gas-phase ion-pair formation e⁻ + SnMe(OMe)3 → Sn(OMe)3⁻ + CH3⁺ + e⁻
functional: B2GP-PLYP-D3(BJ)//ωB97X-D3(BJ)
remark: not checked against measurements
thermodynamic threshold energy at 0 K: 9.50 eV

bare Ir(111), C atom (bonded to 3 H and Ga; C-Ga 2.00 Å) of intact adsorbed GaMe3, coverage 0.98 per nm²
functional: r2SCAN on r2SCAN+rVV10 geometries
remark: at best metastable, as a reacted form is lower
net Bader charge of the carbon atom in the ground state: -0.45 e
net Bader charge of the core-ionized carbon atom, core-hole charge included: -1.30 e
increase in the adsorbate's Bader electron population with the core hole (an overestimate of the charge transfer): 0.42

the gas-phase reaction WBr2 → WBr + Br
functional: a collision-limit estimate on PBE0-D3(BJ)
remark: not checked against measurements; a ground state's spin is unsure
log10 of the upper-bound first-order rate constant (s⁻¹) in the high-pressure limit at 200 °C: -25.5
log10 of the upper-bound first-order rate constant (s⁻¹) in the high-pressure limit at 300 °C: -18.3
log10 of the upper-bound first-order rate constant (s⁻¹) in the high-pressure limit at 400 °C: -13.3

SrTiO3–SrZrO3 perovskite superlattice with (111) orientation, 1 and 3 cation planes in turn, stress-free, space group P21/c
functional: HSE06 on r2SCAN+rVV10 geometries
remark: not checked against measurements
calculated band-gap energy: 4.60 eV

the reaction TaNBr2* + H* → TaNBr* + HBr* on N-terminated ε-TaN(10-11)
functional: optB88-vdW//rev-vdW-DF2
remark: the same calculation in rev-vdW-DF2 missed its lab check; only an estimate, as no saddle converged; the top lies below the separated reactants or products
transition-state energy relative to the separately adsorbed reactants: 2.42 eV

4H-CSi, tungsten at an interstitial site, net spin 1 μB at charge +3 and 0 μB at charge +2
functional: HISS
remark: such barriers missed their lab check, and real ones can be far lower
classical activation energy for hole capture at charge +2, from the CC diagram: 0.14 eV
Marcus barrier for valence-band hole capture by the +2 charge state: 0.10 eV

gas-phase dissociation WO2(OH)(OtBu)⁻ → WO2(OH) + OtBu⁻
functional: ωB97M-V//ωB97X-D3(BJ)
remark: not checked against measurements
dissociation energy at 0 K: 4.06 eV

gaseous AlH2(NiPr2)⁻, doublet, anion of: (diisopropylamido)dihydridoaluminium
functional: ωB97X-D3(BJ)
remark: the ion is at best metastable
energy of zero-point vibrations: 5.636 eV

the aqueous equilibrium [CeCl(H2O)7]³⁺ + Cl⁻ ⇌ [CeCl2(H2O)6]²⁺ + H2O
functional: ωB97M-V/SMD//B3LYP-D4 with 12 explicit outer waters
remark: this method missed its lab check; the method's mean absolute error on like measurements is 1.8 log units
log10 of the association constant at 25 °C: -1.6
Δ_rG⦵(25 °C): 9.2 kJ/mol

monoclinic HfO2 (space group P21/c, #14), silver at an interstitial site, net spin 1 μB at charge 0 and 0 μB at charge -1
functional: HISS
remark: one charge is never the lowest (negative U); this method missed its lab check
(0/1-) CTL above the VBM: 5.38 eV
(0/1-) CTL below the CBM: 1.19 eV

reaction Rh(MeCp)(chd)* + O* → Rh(cyclo[C(CH2)CHCHCHCH])(chd)* + OH* on Rh(211), chd: 1,3-cyclohexadiene
functional: harmonic transition-state theory on RPBE//rev-vdW-DF2
common logarithm of the rate constant of the forward reaction in s⁻¹ per site, at 200 °C and unit coverages: 1.4
common logarithm of the rate constant of the forward reaction in s⁻¹ per site, at 300 °C and unit coverages: 3.3
common logarithm of the rate constant of the forward reaction in s⁻¹ per site, at 400 °C and unit coverages: 4.7

orthorhombic NiSi (space group Pnma, #62), Al in solid solution, rich limits set by the pure elements or spontaneous vacancies, ignoring other compounds
functional: optB86b-vdW on r2SCAN geometries
remark: not checked against measurements
equilibrium activation energy for diffusion by the interstitial mechanism, relative to its most stable site (Ni-rich limit): 4.81 eV
equilibrium activation energy for diffusion by the interstitial mechanism, relative to its most stable site (Si-rich limit): 3.82 eV

peroxide-type STH defect (q = +2) in a-Ga2O3, mean over sites at the top of the valence band, Fermi level at the conduction band minimum, against the perfect film
functional: DD-PBE0
remark: a learned potential made the glass; not checked against measurements, and a related check on crystals missed
formation energy of the defect in the +2 charge state: 5.95 eV

ZnO:Ge (P6_3mc, N_Ge = 5.9×10²⁰ cm⁻³, substitutional on 1.39% of the Zn sublattice), periodic array of neutral dopants, at the undoped r2SCAN lattice, no spin-orbit coupling
functional: LAK on r2SCAN geometries
remark: not checked against measurements
VBM shift upon doping, with host-core alignment: -0.017 eV
spectral weight retained by the valence band edge: 94 %
Ge contribution to the valence band maximum: 0.0 %
doping-induced conduction band edge shift (aligned at the host cores): -0.107 eV
spectral weight retained by the conduction band edge: 96 %
germanium character of the conduction band edge: 2.1 %

substitutional N on the W site in freestanding WSi2N4 monolayer
functional: r2SCAN+rVV10+SOC
remark: such values missed their lab check
(1+/0) CTL above the VBM: 0.06 eV
(1+/0) CTL below the CBM: 2.16 eV
defect level ε(+1/0) with respect to the vacuum level: -5.15 eV
(0/1-) CTL above the VBM: 1.07 eV
(0/1-) CTL below the CBM: 1.16 eV
defect level ε(0/-1) with respect to the vacuum level: -4.15 eV

wurtzite AlN with Mg on 16.7% of the cation sites and Hf on 16.7% of the cation sites, (0001) film at -2% biaxial strain, one quasi-random Al32Mg8Hf8N48 cell, single domain
functional: r2SCAN+rVV10
clamped-ion e33: -0.57 C/m²
piezoelectric tensor component e33, internal-displacement contribution: 2.34 C/m²
clamped-ion elastic constant C33: 430 GPa